DFT results

Calculations on NiCu₅Al₆ (Cmmm, #65) with PBEsol yield a density of electronic states g(E) within roughly 0.4 eV on either side of the Fermi level of 0.224 states/eV per atom.
Calculations on Ge_Fe in L10 NiFe (substituted fraction x = 1/16) with r2SCAN yield a density of electronic states g(E) within roughly 0.4 eV on either side of the Fermi level of 0.596 states/eV per atom, a spin polarisation near the Fermi level of -50.05 %, a total spin moment ms of the cell of 53.19 μ_B and a maximum atom-resolved spin moment of 2.966 μ_B.
Calculations on WMn₄Ru (F4̄3m, #216) with r2SCAN+rVV10 (remark: doubtful: the average over energy may be far from the value at the Fermi level itself, and can even change the other way) yield a density of electronic states g(E) within roughly 0.4 eV on either side of the Fermi level of 1.189 states/eV per atom.
With HLE17, we obtain for Cr₃Ni₅ (Cmmm, #65) a density of electronic states g(E) within roughly 0.4 eV on either side of the Fermi level of 1.169 states/eV per atom, a spin polarisation near the Fermi level of 43.85 % and a maximum atom-resolved spin moment of 3.830 μ_B.
With PBEsol, we obtain for CoAg2Al2 (I4mm) a density of electronic states g(E) within roughly 0.4 eV on either side of the Fermi level of 0.496 states/eV per atom, a spin polarisation near the Fermi level of -6.74 % and a maximum atom-resolved spin moment of 0.444 μ_B.
With PBEsol, we obtain for YScPd₄Sn₂ (R3̄m, #166) a density of electronic states g(E) within roughly 0.4 eV on either side of the Fermi level of 0.489 states/eV per atom.
With HSE06, we obtain for MgLa2Zn4In3 (C222) a density of electronic states g(E) within roughly 0.4 eV on either side of the Fermi level of 0.315 states/eV per atom.
With N12, we obtain for ordered InP₀.₈₇₅As₀.₁₂₅ (Pmmm, #47) a density of electronic states g(E) within roughly 0.4 eV on either side of the Fermi level of 0.475 states/eV per atom.
Calculations on Ag₃Pd₃Cd₂ (Fmmm, #69) with HSE06 yield a density of electronic states g(E) within roughly 0.4 eV on either side of the Fermi level of 0.190 states/eV per atom.
Calculations on ordered TaWS₀.₅Se₃.₅ (Pm, #6) with HSE06 yield a density of electronic states g(E) within roughly 0.4 eV on either side of the Fermi level of 0.342 states/eV per atom.
Calculations on Alᵢ (q = 0) in In₂AlSb₃ (Pmmn, #59) (supercell of 24 atoms) with LDA yield a density of electronic states g(E) within roughly 0.4 eV on either side of the Fermi level of 0.377 states/eV per atom.
Calculations on Ca2Ni3CuGa4 (P-4m2) with HISS yield a density of electronic states g(E) within roughly 0.4 eV on either side of the Fermi level of 0.384 states/eV per atom.
With PBEsol, we obtain for Sn_Ga in Zr₄ZnGa (I422, #97) (substituted fraction x = 1/4) a density of electronic states g(E) within roughly 0.4 eV on either side of the Fermi level of 1.149 states/eV per atom.
Calculations on Mg substituting for Zn in ZnV2O4 (I41/amd) (1 in 4) with PBEsol (remark: not the ground state) yield a density of electronic states g(E) within roughly 0.4 eV on either side of the Fermi level of 0.652 states/eV per atom, a spin polarisation near the Fermi level of 71.42 %, a total spin moment ms of the cell of 15.2 μ_B and a maximum atom-resolved spin moment of 1.498 μ_B.
Calculations on IrCuAl2 (Fm-3m) with MS-PBEl yield a density of electronic states g(E) within roughly 0.4 eV on either side of the Fermi level of 0.369 states/eV per atom.
With PBEsol, we obtain for Ni_Si (site 2 of 3) in beta′-Mg₉Si₅ (substituted fraction x = 1/10) a density of electronic states g(E) within roughly 0.4 eV on either side of the Fermi level of 0.255 states/eV per atom.
With MS-B86bl, we obtain for Pd3Cu4 (R-3) (remark: doubtful: the average over energy may be far from the value at the Fermi level itself, and can even change the other way) a density of electronic states g(E) within roughly 0.4 eV on either side of the Fermi level of 0.658 states/eV per atom.
Calculations on Zn_Al in Ti₄Al₃ (Cmmm, #65) (substituted fraction x = 1/12) with r2SCAN yield a density of electronic states g(E) within roughly 0.4 eV on either side of the Fermi level of 0.648 states/eV per atom.
Calculations on SrMgPdSi₂ (I4̄m2, #119) with LDA yield a density of electronic states g(E) within roughly 0.4 eV on either side of the Fermi level of 0.355 states/eV per atom.
With HSE12s, we obtain for Sn_Au (q = 0) in AuSnSb (F4̄3m, #216) (supercell of 24 atoms) a density of electronic states g(E) within roughly 0.4 eV on either side of the Fermi level of 0.303 states/eV per atom.
Calculations on Seᵢ (q = 0) in Sc₈Se₃S₄ (C2/m, #12) (supercell of 30 atoms) with OFR2 yield a density of electronic states g(E) within roughly 0.4 eV on either side of the Fermi level of 0.512 states/eV per atom.
With PBEsol, we obtain for SrLa₂InN (P4/mmm, #123) a density of electronic states g(E) within roughly 0.4 eV on either side of the Fermi level of 0.627 states/eV per atom.
Calculations on Ni_Fe (q = 0) (next to 4 B, 8 Co, 2 Fe and 1 Ni) in Fe₃Co₄NiB₄ (Cmm2, #35) (supercell of 36 atoms) with PBEsol yield a density of electronic states g(E) within roughly 0.4 eV on either side of the Fermi level of 0.864 states/eV per atom, a spin polarisation near the Fermi level of -32.25 %, a total spin moment ms of the cell of 25.77 μ_B and a maximum atom-resolved spin moment of 1.906 μ_B.
Calculations on Oᵢ (q = 0) in SrZr₂Pt₂ (I4/mmm, #139) (supercell of 25 atoms) with OFR2 yield a density of electronic states g(E) within roughly 0.4 eV on either side of the Fermi level of 0.565 states/eV per atom.
Calculations on Siᵢ (q = 0) in Mg₂LaSi₂ (P4/mmm, #123) (supercell of 40 atoms) with rev-vdW-DF2 yield a density of electronic states g(E) within roughly 0.4 eV on either side of the Fermi level of 0.351 states/eV per atom.
Calculations on Ni_Co in Mn₂CoAl (P4mm, #99) (substituted fraction x = 1/8) with r2SCAN yield a density of electronic states g(E) within roughly 0.4 eV on either side of the Fermi level of 0.623 states/eV per atom, a spin polarisation near the Fermi level of -23.02 %, a total spin moment ms of the cell of 61.8 μ_B and a maximum atom-resolved spin moment of 3.446 μ_B.
With WC, we obtain for gamma-Nb₄N₃ (I4/mmm, #139) a density of electronic states g(E) within roughly 0.4 eV on either side of the Fermi level of 0.400 states/eV per atom.
With PBEsol, we obtain for Heᵢ (q = 0) in Zr₄PN₂ (Cmcm, #63) (supercell of 28 atoms) a density of electronic states g(E) within roughly 0.4 eV on either side of the Fermi level of 0.431 states/eV per atom.
With BEEF-vdW, we obtain for Co₆Pd₂FeNi (Amm2, #38) a density of electronic states g(E) within roughly 0.4 eV on either side of the Fermi level of 0.961 states/eV per atom, a spin polarisation near the Fermi level of -63.86 % and a maximum atom-resolved spin moment of 2.747 μ_B.
With r2SCAN+SOC, we obtain for Zr substituting for Ti in Ti2FePt (P4/mmm) (1 in 16) a density of electronic states g(E) within roughly 0.4 eV on either side of the Fermi level of 0.794 states/eV per atom.
With optB88-vdW, we obtain for Ti substituting for Hf (14-fold site) in Hf4O (Pm-3m) (1 in 32) a density of electronic states g(E) within roughly 0.4 eV on either side of the Fermi level of 0.765 states/eV per atom.
With PBEsol, we obtain for ZrNb₂MoN₄ (P3m1, #156) a density of electronic states g(E) within roughly 0.4 eV on either side of the Fermi level of 0.364 states/eV per atom.